Relaxed structures from a DFT study of Ga substituting for Al at the Σ7 (321)[-111] symmetric tilt grain boundary in fcc Al; one Ga atom per 0.30 nm² of boundary, pulled along its normal at 0 K with the lateral lattice held, 52-site bicrystal 4.9 Å across at its narrowest with boundaries 14 Å apart

They can include metastable forms, forms that only their symmetry keeps from distorting, and reference structures, such as a clean host or a free molecule. Many lattices were held, and may come from another functional. Learned potentials proposed many of the starting structures, and made any amorphous part.

A periodic cell (50 Al and 2 Ga atoms), relaxed in r2SCAN with the lattice held, which leaves a tensile stress of 0.2 GPa along z:
52
Lattice="4.6057 4.3083 0 -2.3029 4.3083 0 0 0 28.5962" pbc="T T T"
Ga 0.875 4.249 0.543
Al 1.019 1.544 0.654
Al -1.543 2.975 1.017
Al 3.27 4.587 1.954
Al 0.948 6.141 2.439
Al 0.936 3.273 2.991
Al -1.339 4.839 3.429
Al 3.253 6.418 3.997
Al 3.252 3.649 4.578
Al 0.949 5.171 5.083
Al 0.95 2.391 5.633
Al -1.343 3.946 6.155
Al 3.251 5.487 6.693
Al 0.96 7.022 7.227
Al 0.956 4.249 7.765
Al 0.955 1.477 8.294
Al -1.332 3.018 8.839
Al 3.257 4.555 9.371
Al 0.962 6.121 9.881
Al 0.973 3.322 10.459
Al -1.356 4.853 10.955
Al 3.273 6.392 11.511
Al 3.257 3.67 12.16
Al 0.959 5.25 12.485
Al 0.938 2.314 13.158
Al -1.28 3.898 13.597
Ga 1.419 4.367 14.841
Al 1.276 7.072 14.953
Al 3.838 5.642 15.316
Al -0.975 4.032 16.252
Al 1.346 2.478 16.738
Al 1.359 5.346 17.289
Al 3.633 3.78 17.727
Al -0.958 2.202 18.296
Al -0.957 4.971 18.877
Al 1.346 3.449 19.381
Al 1.345 6.23 19.931
Al 3.638 4.675 20.453
Al -0.956 3.134 20.991
Al 1.335 1.599 21.525
Al 1.339 4.372 22.063
Al 1.339 7.144 22.591
Al 3.627 5.603 23.137
Al -0.962 4.066 23.669
Al 1.333 2.5 24.178
Al 1.322 5.3 24.756
Al 3.651 3.768 25.253
Al -0.979 2.229 25.81
Al -0.963 4.952 26.457
Al 1.335 3.372 26.781
Al 1.355 6.304 27.456
Al 3.574 4.721 27.895

A periodic cell (50 Al and 2 Ga atoms), relaxed in r2SCAN with the lattice held, which leaves a tensile stress of 3.6 GPa along z:
52
Lattice="4.6057 4.3083 0 -2.3029 4.3083 0 0 0 29.454" pbc="T T T"
Ga 0.917 4.236 0.566
Al 1.042 1.512 0.709
Al -1.545 2.935 1.04
Al 3.297 4.561 2.02
Al 0.973 6.101 2.555
Al 0.952 3.247 3.085
Al -1.324 4.808 3.559
Al 3.273 6.381 4.144
Al 3.266 3.617 4.725
Al 0.961 5.139 5.252
Al 0.963 2.364 5.808
Al -1.336 3.913 6.352
Al 3.259 5.454 6.898
Al 0.964 6.989 7.446
Al 0.959 4.219 7.994
Al 0.957 1.447 8.537
Al -1.336 2.989 9.096
Al 3.255 4.527 9.64
Al 0.954 6.085 10.169
Al 0.964 3.296 10.747
Al -1.364 4.826 11.272
Al 3.26 6.369 11.833
Al 3.253 3.628 12.482
Al 0.953 5.204 12.85
Al 0.925 2.315 13.503
Al -1.305 3.885 14.009
Ga 1.377 4.381 15.292
Al 1.252 7.104 15.436
Al 3.836 5.682 15.775
Al -1.003 4.058 16.747
Al 1.321 2.516 17.282
Al 1.341 5.37 17.811
Al 3.617 3.809 18.286
Al -0.98 2.237 18.87
Al -0.973 5 19.452
Al 1.331 3.478 19.979
Al 1.329 6.254 20.534
Al 3.628 4.705 21.079
Al -0.967 3.163 21.625
Al 1.328 1.629 22.172
Al 1.332 4.399 22.72
Al 1.335 7.171 23.263
Al 3.627 5.629 23.823
Al -0.964 4.091 24.367
Al 1.337 2.534 24.896
Al 1.327 5.322 25.474
Al 3.655 3.792 25.998
Al -0.97 2.25 26.56
Al -0.963 4.991 27.207
Al 1.338 3.415 27.576
Al 1.366 6.302 28.23
Al 3.597 4.733 28.735

A periodic cell (50 Al and 2 Ga atoms), relaxed in r2SCAN with the lattice held, which leaves a tensile stress of 5.6 GPa along z:
52
Lattice="4.6057 4.3083 0 -2.3029 4.3083 0 0 0 30.3119" pbc="T T T"
Ga 0.909 4.229 0.599
Al 1.012 1.49 0.833
Al 2.973 7.202 0.908
Al 3.324 4.577 2.096
Al 1.022 6.109 2.667
Al 0.994 3.274 3.211
Al -1.293 4.826 3.702
Al 3.311 6.392 4.312
Al 3.302 3.627 4.879
Al 0.996 5.151 5.434
Al 0.998 2.373 5.994
Al -1.306 3.918 6.561
Al 3.291 5.457 7.111
Al 0.988 6.993 7.669
Al 0.987 4.223 8.227
Al 0.982 1.452 8.784
Al -1.318 2.989 9.348
Al 3.276 4.53 9.908
Al 0.969 6.077 10.454
Al 0.975 3.296 11.027
Al -1.344 4.822 11.577
Al 3.269 6.362 12.141
Al 3.276 3.61 12.792
Al 0.971 5.176 13.217
Al 0.946 2.335 13.816
Al -1.301 3.889 14.402
Ga 1.39 4.398 15.756
Al -0.671 1.427 16.046
Al 1.284 7.136 15.981
Al -1.033 4.046 17.251
Al 1.269 2.517 17.821
Al 1.297 5.351 18.367
Al 3.585 3.799 18.858
Al -1.018 2.234 19.469
Al -1.009 5 20.034
Al 1.297 3.476 20.591
Al 1.296 6.254 21.151
Al 3.601 4.71 21.718
Al -0.996 3.171 22.267
Al 1.307 1.636 22.826
Al 1.309 4.406 23.383
Al 1.315 7.177 23.94
Al 3.615 5.639 24.505
Al -0.979 4.099 25.065
Al 1.329 2.552 25.61
Al 1.324 5.333 26.184
Al 3.643 3.807 26.734
Al -0.969 2.267 27.299
Al -0.976 5.02 27.947
Al 1.33 3.454 28.373
Al 1.357 6.296 28.976
Al 3.603 4.74 29.561

A periodic cell (50 Al and 2 Ga atoms), relaxed in r2SCAN with the lattice held, which leaves a tensile stress of 6.8 GPa along z:
52
Lattice="4.6057 4.3083 0 -2.3029 4.3083 0 0 0 31.1698" pbc="T T T"
Ga 0.815 4.165 0.608
Al 2.838 7.1 0.871
Al 0.901 1.41 1.094
Al 3.237 4.498 2.188
Al 0.972 6.046 2.78
Al 0.929 3.248 3.367
Al -1.371 4.79 3.888
Al 3.234 6.342 4.491
Al 3.228 3.572 5.037
Al 0.923 5.102 5.622
Al 0.924 2.321 6.189
Al -1.385 3.861 6.771
Al 3.214 5.396 7.324
Al 0.908 6.935 7.89
Al 0.909 4.165 8.449
Al 0.903 1.395 9.021
Al -1.402 2.93 9.588
Al 3.196 4.472 10.164
Al 0.881 6.011 10.716
Al 0.883 3.238 11.285
Al -1.426 4.762 11.857
Al 3.173 6.295 12.42
Al 3.189 3.531 13.044
Al 0.895 5.09 13.566
Al 0.85 2.287 14.093
Al -1.391 3.845 14.754
Ga 1.485 4.465 16.195
Al -0.541 1.529 16.46
Al 1.398 7.221 16.678
Al -0.937 4.132 17.772
Al 1.328 2.584 18.364
Al 1.372 5.382 18.95
Al 3.672 3.84 19.472
Al -0.932 2.288 20.075
Al -0.926 5.058 20.62
Al 1.378 3.527 21.206
Al 1.377 6.309 21.773
Al 3.686 4.769 22.355
Al -0.913 3.233 22.906
Al 1.393 1.694 23.474
Al 1.392 4.464 24.032
Al 1.398 7.235 24.605
Al 3.702 5.7 25.171
Al -0.896 4.158 25.747
Al 1.418 2.618 26.299
Al 1.417 5.392 26.868
Al 3.725 3.867 27.441
Al -0.874 2.333 28.004
Al -0.891 5.098 28.627
Al 1.404 3.539 29.148
Al 1.447 6.342 29.675
Al 3.688 4.784 30.341

A periodic cell (50 Al and 2 Ga atoms), relaxed in r2SCAN with the lattice held, which leaves a tensile stress of 7.2 GPa along z:
52
Lattice="4.6057 4.3083 0 -2.3029 4.3083 0 0 0 32.0277" pbc="T T T"
Ga 0.611 3.776 0.77
Al 2.675 6.704 1.042
Al 0.643 0.982 1.295
Al 3.011 4.12 2.41
Al 0.723 5.668 2.91
Al 0.659 2.872 3.515
Al -1.609 4.431 4.119
Al 2.974 5.968 4.679
Al 2.968 3.187 5.207
Al 0.675 4.723 5.804
Al 0.673 1.943 6.392
Al -1.642 3.476 6.97
Al 2.963 5.011 7.511
Al 0.661 6.554 8.104
Al 0.658 3.786 8.643
Al 0.652 1.015 9.226
Al 2.952 6.849 9.801
Al 2.956 4.083 10.387
Al 0.636 5.612 10.947
Al 0.623 2.855 11.494
Al -1.65 4.391 12.078
Al 2.917 5.897 12.645
Al 2.894 3.131 13.206
Al 0.772 4.778 14.143
Al 0.601 1.918 14.322
Al -1.668 3.431 14.826
Ga 1.694 4.846 16.782
Al -0.368 1.922 17.057
Al 1.665 7.643 17.308
Al -0.703 4.507 18.422
Al 1.586 2.96 18.924
Al 1.65 5.755 19.527
Al 3.917 4.197 20.132
Al -0.665 2.66 20.691
Al -0.659 5.442 21.22
Al 1.635 3.905 21.818
Al 1.637 6.686 22.405
Al 3.951 5.153 22.983
Al -0.653 3.619 23.522
Al 1.648 2.076 24.118
Al 1.651 4.844 24.656
Al 1.657 7.615 25.239
Al -0.643 1.781 25.814
Al -0.647 4.548 26.4
Al 1.673 3.019 26.96
Al 1.686 5.776 27.507
Al 3.959 4.24 28.091
Al -0.608 2.733 28.658
Al -0.584 5.498 29.219
Al 1.535 3.85 30.161
Al 1.708 6.712 30.334
Al 3.976 5.199 30.839

A periodic cell (50 Al and 2 Ga atoms), relaxed in r2SCAN with the lattice held, which leaves a tensile stress of 8.1 GPa along z:
52
Lattice="4.6057 4.3083 0 -2.3029 4.3083 0 0 0 32.8856" pbc="T T T"
Ga 0.447 3.686 0.924
Al 2.519 6.558 0.998
Al 0.481 0.889 1.344
Al 2.922 4.049 2.552
Al 0.621 5.592 3.019
Al 0.571 2.794 3.644
Al -1.696 4.366 4.266
Al 2.877 5.896 4.838
Al 2.876 3.112 5.367
Al 0.583 4.648 5.969
Al 0.583 1.865 6.56
Al -1.731 3.399 7.146
Al 2.874 4.933 7.687
Al 0.571 6.483 8.298
Al 0.569 3.714 8.837
Al 0.561 0.944 9.435
Al 2.861 6.774 10.01
Al 2.869 4.012 10.621
Al 0.56 5.532 11.158
Al 0.541 2.761 11.72
Al -1.744 4.308 12.309
Al 2.832 5.837 12.955
Al 2.813 3.071 13.472
Al 0.598 1.882 14.601
Al 0.905 4.847 14.837
Al -1.669 3.404 15.131
Al -0.212 2.076 17.441
Ga 1.859 4.945 17.38
Al 1.826 7.742 17.79
Al -0.619 4.58 19.003
Al 1.682 3.037 19.469
Al 1.731 5.836 20.095
Al 3.999 4.263 20.715
Al -0.574 2.733 21.289
Al -0.574 5.517 21.819
Al 1.72 3.981 22.419
Al 1.72 6.764 23.011
Al 4.034 5.23 23.596
Al -0.571 3.697 24.138
Al 1.732 2.146 24.748
Al 1.734 4.916 25.287
Al 1.742 7.685 25.885
Al -0.558 1.855 26.46
Al -0.566 4.617 27.07
Al 1.744 3.096 27.609
Al 1.762 5.866 28.168
Al 4.045 4.319 28.76
Al -0.529 2.792 29.399
Al -0.51 5.559 29.919
Al 1.71 6.746 31.047
Al 1.409 3.79 31.265
Al 3.977 5.226 31.576

A periodic cell (50 Al and 2 Ga atoms), relaxed in r2SCAN with the lattice held, which leaves a tensile stress of 8.9 GPa along z:
52
Lattice="4.6057 4.3083 0 -2.3029 4.3083 0 0 0 33.7435" pbc="T T T"
Ga 0.432 3.666 0.992
Al 2.499 6.483 1.004
Al 0.452 0.858 1.404
Al 2.937 4.031 2.694
Al 0.627 5.566 3.124
Al 0.583 2.774 3.771
Al -1.678 4.347 4.422
Al 2.881 5.868 5.004
Al 2.886 3.079 5.54
Al 0.594 4.613 6.156
Al 0.59 1.828 6.739
Al -1.721 3.363 7.341
Al 2.887 4.894 7.895
Al 0.571 6.442 8.507
Al 0.575 3.672 9.063
Al 0.569 0.903 9.68
Al 2.864 6.727 10.24
Al 2.87 3.963 10.871
Al 0.572 5.484 11.416
Al 0.544 2.699 11.99
Al -1.749 4.246 12.577
Al 2.836 5.79 13.281
Al 2.818 3.018 13.778
Al 0.621 1.821 14.923
Al 0.976 4.832 15.284
Al -1.637 3.347 15.501
Al -0.186 2.141 17.877
Ga 1.881 4.956 17.868
Al 1.861 7.765 18.277
Al -0.626 4.592 19.567
Al 1.685 3.057 19.998
Al 1.729 5.85 20.644
Al 3.99 4.277 21.295
Al -0.569 2.757 21.878
Al -0.574 5.544 22.413
Al 1.717 4.011 23.029
Al 1.721 6.795 23.612
Al 4.032 5.261 24.214
Al -0.576 3.729 24.768
Al 1.74 2.182 25.38
Al 1.736 4.952 25.936
Al 1.742 7.721 26.552
Al -0.553 1.896 27.113
Al -0.559 4.661 27.743
Al 1.739 3.14 28.288
Al 1.767 5.924 28.863
Al 4.06 4.377 29.449
Al -0.524 2.834 30.152
Al -0.506 5.605 30.65
Al 1.691 6.802 31.795
Al 1.338 3.791 32.153
Al 3.95 5.277 32.372

A periodic cell (50 Al and 2 Ga atoms), relaxed in r2SCAN with the lattice held, which leaves a tensile stress of 6.8 GPa along z:
52
Lattice="4.6057 4.3083 0 -2.3029 4.3083 0 0 0 34.6014" pbc="T T T"
Ga 0.218 3.465 0.728
Al 3.071 5.709 1.13
Al -1.117 5.411 2.013
Al 3.795 3.855 3.097
Al 1.452 5.422 3.412
Al 1.447 2.748 4.252
Al -0.848 4.275 4.715
Al 3.715 5.799 5.333
Al 1.446 7.325 5.887
Al 1.436 4.571 6.495
Al 1.432 1.755 6.988
Al -0.869 3.297 7.604
Al 3.751 4.826 8.171
Al 1.421 6.375 8.751
Al 1.433 3.596 9.277
Al -0.87 5.139 9.886
Al -0.87 2.342 10.428
Al 3.734 3.887 11.042
Al 1.446 5.42 11.57
Al 1.421 2.643 12.11
Al -0.874 4.171 12.673
Al 3.657 5.727 13.376
Al 1.424 7.313 13.917
Al 1.482 1.752 14.798
Al 1.743 4.797 15.354
Al -0.688 3.28 15.595
Ga 2.071 5.164 18.032
Al -0.768 2.916 18.429
Al 3.421 3.222 19.311
Al -1.487 4.773 20.398
Al 0.856 3.207 20.708
Al 0.861 5.88 21.55
Al 3.156 4.353 22.016
Al -1.406 2.828 22.632
Al 0.863 1.303 23.188
Al 0.872 4.058 23.795
Al 0.877 6.873 24.288
Al 3.178 5.332 24.904
Al -1.442 3.802 25.471
Al 0.888 2.254 26.051
Al 0.876 5.033 26.577
Al 3.178 3.49 27.187
Al 3.178 6.288 27.729
Al -1.426 4.742 28.342
Al 0.862 3.21 28.87
Al 0.886 5.986 29.411
Al 3.182 4.458 29.973
Al -1.351 2.902 30.676
Al 0.882 1.316 31.219
Al 0.824 6.879 32.099
Al 0.561 3.833 32.655
Al 2.993 5.35 32.897

A periodic cell (50 Al and 2 Ga atoms), relaxed in r2SCAN with the lattice held, which leaves a tensile stress of 7.7 GPa along z:
52
Lattice="4.6057 4.3083 0 -2.3029 4.3083 0 0 0 35.4592" pbc="T T T"
Ga 0.129 3.459 0.72
Al 3.1 5.636 1.159
Al -1.101 5.424 2.135
Al 3.79 3.926 3.287
Al 1.461 5.481 3.532
Al 1.453 2.79 4.407
Al -0.832 4.319 4.878
Al 3.717 5.838 5.516
Al 1.451 7.36 6.078
Al 1.441 4.601 6.697
Al 1.433 1.788 7.175
Al -0.865 3.333 7.811
Al 3.755 4.86 8.382
Al 1.419 6.408 8.969
Al 1.432 3.628 9.502
Al -0.871 5.173 10.122
Al -0.87 2.374 10.662
Al 3.728 3.918 11.287
Al 1.443 5.451 11.812
Al 1.418 2.668 12.377
Al -0.888 4.195 12.928
Al 3.645 5.76 13.664
Al 1.421 7.351 14.214
Al 1.492 1.757 15.083
Al 1.783 4.868 15.745
Al -0.66 3.302 15.942
Ga 2.181 5.179 18.454
Al -0.783 2.998 18.894
Al 3.415 3.214 19.868
Al -1.474 4.711 21.019
Al 0.853 3.156 21.27
Al 0.862 5.847 22.14
Al 3.147 4.319 22.61
Al -1.402 2.799 23.248
Al 0.864 1.278 23.811
Al 0.874 4.036 24.428
Al 0.882 6.849 24.907
Al 3.181 5.305 25.542
Al -1.44 3.777 26.114
Al 0.896 2.229 26.701
Al 0.883 5.009 27.233
Al 3.187 3.464 27.854
Al 3.185 6.263 28.393
Al -1.412 4.718 29.019
Al 0.873 3.187 29.544
Al 0.898 5.969 30.108
Al 3.204 4.444 30.66
Al -1.329 2.878 31.395
Al 0.895 1.287 31.944
Al 0.824 6.88 32.813
Al 0.533 3.77 33.473
Al 2.975 5.335 33.673

A periodic cell (50 Al and 2 Ga atoms), relaxed in r2SCAN with the lattice held, which leaves a tensile stress of 6.4 GPa along z:
52
Lattice="4.6057 4.3083 0 -2.3029 4.3083 0 0 0 34.1724" pbc="T T T"
Ga 0.391 3.481 0.776
Al 3.092 5.786 1.122
Al -1.122 5.357 1.945
Al 3.793 3.786 2.983
Al 1.432 5.348 3.306
Al 1.438 2.695 4.164
Al -0.867 4.22 4.633
Al 3.698 5.747 5.228
Al 1.431 7.276 5.782
Al 1.421 4.524 6.385
Al 1.417 1.707 6.889
Al -0.885 3.246 7.496
Al 3.734 4.778 8.059
Al 1.408 6.326 8.638
Al 1.417 3.549 9.159
Al -0.884 5.092 9.764
Al -0.885 2.295 10.31
Al 3.72 3.84 10.917
Al 1.428 5.372 11.447
Al 1.406 2.599 11.979
Al -0.886 4.129 12.546
Al 3.644 5.68 13.233
Al 1.404 7.265 13.775
Al 1.456 1.716 14.661
Al 1.701 4.743 15.17
Al -0.723 3.237 15.424
Ga 1.929 5.151 17.859
Al -0.773 2.837 18.215
Al 3.435 3.271 19.03
Al -1.478 4.844 20.065
Al 0.881 3.278 20.404
Al 0.877 5.935 21.249
Al 3.182 4.411 21.717
Al -1.386 2.883 22.314
Al 0.883 1.354 22.865
Al 0.893 4.107 23.469
Al 0.896 6.923 23.974
Al 3.199 5.384 24.58
Al -1.42 3.852 25.143
Al 0.906 2.304 25.721
Al 0.897 5.081 26.243
Al 3.199 3.538 26.848
Al 3.2 6.336 27.393
Al -1.405 4.791 28.001
Al 0.887 3.258 28.531
Al 0.91 6.032 29.062
Al 3.201 4.502 29.629
Al -1.328 2.95 30.317
Al 0.912 1.365 30.858
Al 0.859 6.914 31.744
Al 0.613 3.885 32.259
Al 3.037 5.39 32.506

A periodic cell (50 Al and 2 Ga atoms), relaxed in r2SCAN with the lattice held, which leaves a tensile stress of 9.1 GPa along z:
52
Lattice="4.6057 4.3083 0 -2.3029 4.3083 0 0 0 33.9579" pbc="T T T"
Ga 0.451 3.652 0.997
Al 2.516 6.46 1.009
Al 0.467 0.843 1.426
Al 2.953 4.021 2.723
Al 0.642 5.555 3.144
Al 0.6 2.766 3.803
Al -1.662 4.338 4.457
Al 2.893 5.856 5.042
Al 2.9 3.068 5.58
Al 0.607 4.601 6.2
Al 0.602 1.816 6.78
Al -1.708 3.351 7.388
Al 2.901 4.882 7.944
Al 0.58 6.428 8.555
Al 0.585 3.659 9.116
Al 0.58 0.89 9.736
Al 2.872 6.713 10.293
Al 2.878 3.947 10.927
Al 0.583 5.469 11.478
Al 0.553 2.681 12.054
Al -1.744 4.227 12.638
Al 2.843 5.775 13.359
Al 2.827 3.003 13.853
Al 0.631 1.8 14.995
Al 0.994 4.828 15.391
Al -1.62 3.328 15.595
Al -0.195 2.164 18.004
Ga 1.875 4.964 17.993
Al 1.857 7.776 18.409
Al -0.637 4.603 19.713
Al 1.674 3.069 20.139
Al 1.718 5.86 20.788
Al 3.978 4.289 21.445
Al -0.578 2.77 22.03
Al -0.584 5.559 22.567
Al 1.708 4.026 23.187
Al 1.712 6.811 23.766
Al 4.023 5.276 24.373
Al -0.585 3.744 24.928
Al 1.734 2.197 25.539
Al 1.73 4.967 26.099
Al 1.735 7.737 26.719
Al -0.558 1.913 27.276
Al -0.563 4.678 27.91
Al 1.733 3.157 28.458
Al 1.763 5.944 29.035
Al 4.058 4.397 29.621
Al -0.526 2.85 30.335
Al -0.509 5.62 30.831
Al 1.688 6.82 31.975
Al 1.329 3.798 32.357
Al 3.944 5.294 32.567

A periodic cell (50 Al and 2 Ga atoms), relaxed in PBEsol with the lattice held, which leaves a tensile stress of 0.5 GPa along z:
52
Lattice="4.6375 4.338 0 -2.3188 4.338 0 0 0 28.7938" pbc="T T T"
Al 1.066 1.545 0.634
Ga 0.946 4.262 0.593
Al -1.53 3 0.789
Al 3.404 4.667 1.964
Al 1.074 6.238 2.42
Al 1.059 3.317 3.031
Al -1.225 4.896 3.427
Al 3.388 6.499 4.021
Al 3.396 3.707 4.606
Al 1.07 5.243 5.112
Al 1.073 2.433 5.68
Al -1.236 4.005 6.201
Al 3.386 5.556 6.737
Al 1.082 7.103 7.281
Al 1.078 4.311 7.824
Al 1.075 1.519 8.359
Al -1.226 3.069 8.909
Al 3.391 4.619 9.442
Al 1.082 6.197 9.957
Al 1.09 3.376 10.54
Al -1.25 4.914 11.041
Al 3.409 6.461 11.615
Al 3.38 3.734 12.248
Al 1.085 5.318 12.586
Al 1.07 2.359 13.259
Al -1.215 3.939 13.691
Ga 1.368 4.41 14.988
Al 1.252 7.128 15.032
Al 3.845 5.672 15.181
Al -1.088 4.005 16.361
Al 1.243 2.434 16.814
Al 1.258 5.355 17.426
Al 3.542 3.775 17.824
Al -1.071 2.174 18.418
Al -1.079 4.967 19.002
Al 1.247 3.431 19.507
Al 1.244 6.242 20.075
Al 3.553 4.669 20.598
Al -1.068 3.118 21.133
Al 1.236 1.571 21.677
Al 1.24 4.364 22.219
Al 1.242 7.156 22.755
Al 3.545 5.606 23.306
Al -1.074 4.056 23.838
Al 1.236 2.48 24.354
Al 1.229 5.299 24.935
Al 3.568 3.761 25.438
Al -1.091 2.215 26.013
Al -1.062 4.944 26.641
Al 1.234 3.361 26.983
Al 1.247 6.313 27.656
Al 3.535 4.733 28.087

A periodic cell (50 Al and 2 Ga atoms), relaxed in PBEsol with the lattice held, which leaves a tensile stress of 3.5 GPa along z:
52
Lattice="4.6375 4.338 0 -2.3188 4.338 0 0 0 29.6576" pbc="T T T"
Al -1.56 2.987 0.648
Al 1.083 1.545 0.651
Ga 0.962 4.267 0.652
Al 3.489 4.718 2.025
Al 1.175 6.275 2.521
Al 1.157 3.364 3.144
Al -1.138 4.94 3.547
Al -1.156 2.193 4.18
Al 3.492 3.744 4.759
Al 1.157 5.277 5.287
Al 1.164 2.47 5.864
Al -1.153 4.036 6.408
Al 3.469 5.586 6.953
Al 1.161 7.133 7.515
Al 1.157 4.341 8.065
Al 1.152 1.55 8.616
Al -1.156 3.096 9.178
Al 3.466 4.646 9.723
Al 1.149 6.212 10.266
Al 1.155 3.405 10.843
Al -1.179 4.938 11.372
Al 3.468 6.489 11.952
Al 3.451 3.741 12.581
Al 1.156 5.317 12.987
Al 1.138 2.408 13.608
Al -1.179 3.965 14.105
Ga 1.34 4.413 15.482
Al 3.863 5.693 15.468
Al 1.219 7.135 15.478
Al -1.188 3.96 16.853
Al 1.126 2.402 17.348
Al 1.145 5.315 17.974
Al 3.441 3.738 18.376
Al 3.458 6.486 19.008
Al -1.189 4.935 19.587
Al 1.147 3.402 20.115
Al 1.14 6.209 20.694
Al 3.457 4.643 21.236
Al -1.165 3.093 21.782
Al 1.144 1.547 22.344
Al 1.148 4.338 22.894
Al 1.153 7.13 23.444
Al 3.461 5.583 24.006
Al -1.16 4.034 24.552
Al 1.156 2.468 25.095
Al 1.15 5.275 25.672
Al 3.485 3.742 26.2
Al -1.162 2.191 26.78
Al -1.145 4.938 27.412
Al 1.151 3.363 27.815
Al 1.169 6.273 28.438
Al 3.484 4.716 28.935

A periodic cell (50 Al and 2 Ga atoms), relaxed in PBEsol with the lattice held, which leaves a tensile stress of 5.4 GPa along z:
52
Lattice="4.6375 4.338 0 -2.3188 4.338 0 0 0 30.5214" pbc="T T T"
Al 1.106 1.547 0.674
Al -1.579 2.974 0.676
Ga 0.99 4.276 0.666
Al 3.511 4.728 2.083
Al 1.199 6.275 2.632
Al 1.173 3.387 3.235
Al -1.129 4.956 3.673
Al -1.138 2.197 4.323
Al 3.502 3.748 4.905
Al 1.167 5.279 5.457
Al 1.172 2.475 6.036
Al -1.15 4.034 6.603
Al 3.475 5.583 7.162
Al 1.157 7.127 7.734
Al 1.153 4.336 8.299
Al 1.148 1.544 8.865
Al -1.169 3.089 9.436
Al 3.455 4.639 9.995
Al 1.133 6.197 10.561
Al 1.138 3.393 11.141
Al -1.197 4.924 11.693
Al 3.443 6.475 12.274
Al 3.433 3.717 12.926
Al 1.131 5.286 13.362
Al 1.106 2.397 13.967
Al -1.207 3.943 14.515
Ga 1.316 4.397 15.93
Al 3.884 5.698 15.924
Al 1.2 7.126 15.927
Al -1.21 3.942 17.342
Al 1.102 2.395 17.89
Al 1.128 5.286 18.496
Al 3.431 3.718 18.931
Al 3.441 6.477 19.585
Al -1.199 4.925 20.164
Al 1.138 3.394 20.716
Al 1.133 6.198 21.297
Al 3.455 4.64 21.863
Al -1.168 3.092 22.422
Al 1.15 1.546 22.994
Al 1.155 4.338 23.559
Al 1.16 7.129 24.124
Al 3.478 5.584 24.696
Al -1.146 4.036 25.255
Al 1.176 2.478 25.822
Al 1.172 5.282 26.402
Al 3.508 3.751 26.954
Al -1.132 2.199 27.534
Al -1.122 4.959 28.187
Al 1.181 3.389 28.621
Al 1.206 6.279 29.228
Al 3.519 4.732 29.777

A periodic cell (50 Al and 2 Ga atoms), relaxed in PBEsol with the lattice held, which leaves a tensile stress of 6.9 GPa along z:
52
Lattice="4.6375 4.338 0 -2.3188 4.338 0 0 0 31.3852" pbc="T T T"
Al 1.11 1.56 0.691
Ga 1.005 4.295 0.68
Al 3.027 7.305 0.694
Al 3.53 4.746 2.143
Al 1.22 6.286 2.734
Al 1.187 3.413 3.323
Al -1.12 4.978 3.797
Al -1.125 2.208 4.464
Al 3.51 3.757 5.046
Al 1.176 5.284 5.619
Al 1.179 2.48 6.205
Al -1.145 4.034 6.792
Al 3.479 5.579 7.367
Al 1.156 7.123 7.947
Al 1.151 4.332 8.531
Al 1.148 1.54 9.112
Al -1.175 3.083 9.693
Al 3.449 4.629 10.266
Al 1.125 6.182 10.855
Al 1.13 3.379 11.442
Al -1.208 4.905 12.011
Al 3.429 6.456 12.596
Al 3.426 3.686 13.272
Al 1.116 5.25 13.732
Al 1.085 2.377 14.325
Al -1.219 3.92 14.918
Al -0.718 1.363 16.369
Ga 1.304 4.376 16.378
Al 1.199 7.111 16.359
Al -1.23 3.915 17.831
Al 1.08 2.375 18.424
Al 1.112 5.251 19.017
Al 3.421 3.686 19.486
Al 3.427 6.457 20.154
Al -1.208 4.908 20.739
Al 1.128 3.381 21.31
Al 1.124 6.185 21.896
Al 3.449 4.632 22.484
Al -1.173 3.087 23.058
Al 1.151 1.543 23.639
Al 1.155 4.335 24.222
Al 1.16 7.127 24.804
Al 3.483 5.584 25.386
Al -1.139 4.038 25.959
Al 1.186 2.485 26.548
Al 1.183 5.288 27.134
Al 3.519 3.762 27.705
Al -1.116 2.213 28.288
Al -1.11 4.985 28.957
Al 1.198 3.419 29.427
Al 1.232 6.295 30.02
Al 3.541 4.753 30.612

A periodic cell (50 Al and 2 Ga atoms), relaxed in PBEsol with the lattice held, which leaves a tensile stress of 8.2 GPa along z:
52
Lattice="4.6375 4.338 0 -2.3188 4.338 0 0 0 32.249" pbc="T T T"
Al 1.117 1.574 0.686
Ga 1.033 4.319 0.704
Al 3.001 7.296 0.696
Al 3.57 4.779 2.209
Al 1.254 6.313 2.833
Al 1.22 3.452 3.425
Al -1.092 5.016 3.936
Al -1.099 2.232 4.605
Al 3.537 3.778 5.197
Al 1.201 5.303 5.787
Al 1.201 2.499 6.377
Al -1.126 4.048 6.983
Al 3.496 5.591 7.57
Al 1.167 7.132 8.161
Al 1.163 4.339 8.763
Al 1.158 1.545 9.364
Al -1.171 3.087 9.954
Al 3.451 4.63 10.542
Al 1.124 6.179 11.149
Al 1.124 3.374 11.74
Al -1.211 4.899 12.331
Al 3.422 6.444 12.919
Al 3.416 3.661 13.588
Al 1.104 5.225 14.106
Al 1.068 2.366 14.691
Al -1.246 3.898 15.313
Al -0.686 1.372 16.818
Ga 1.281 4.35 16.83
Al 1.196 7.094 16.807
Al -1.254 3.887 18.331
Al 1.059 2.352 18.96
Al 1.094 5.214 19.551
Al 3.407 3.651 20.055
Al 3.412 6.434 20.728
Al -1.222 4.888 21.322
Al 1.115 3.363 21.909
Al 1.114 6.168 22.502
Al 3.441 4.619 23.106
Al -1.181 3.076 23.693
Al 1.146 1.535 24.287
Al 1.153 4.329 24.885
Al 1.158 7.123 25.488
Al 3.486 5.582 26.081
Al -1.135 4.041 26.665
Al 1.191 2.491 27.272
Al 1.189 5.295 27.863
Al 3.527 3.771 28.453
Al -1.107 2.225 29.042
Al -1.101 5.008 29.718
Al 1.212 3.445 30.228
Al 1.248 6.306 30.815
Al 3.559 4.772 31.439
